DFT results

[r2SCAN+rVV10] BaIrSb2 (space group Cmcm): net magnetic moment = 0.00 μB/atom
[r2SCAN+rVV10] LiBiO2(OH)2 (space group P21/c): volume = 9.3 Å³/atom
[r²SCAN] Si3As2H6 (space group I213): volume = 24.5 Å³/atom
[RPBE] Ba5Al5Sn(0001) surface (space group P-6m2): adsorption energy of H by RPBE = -0.13 eV
[r²SCAN] PdCdSb(110) surface (space group F-43m): work function = 4.61 eV
[HSE06, as a correction to r2SCAN+rVV10] W7S30(001) surface (space group P1): ionisation energy by HSE06 = 5.85 eV, electron affinity by HSE06 = 3.46 eV
[r²SCAN] Ca2PN3 (space group Cmce): density = 3.38 g/cm³, cohesive energy = 4.98 eV/atom
[HSE] KYTe2 (space group R-3m): volume = 35.7 Å³/atom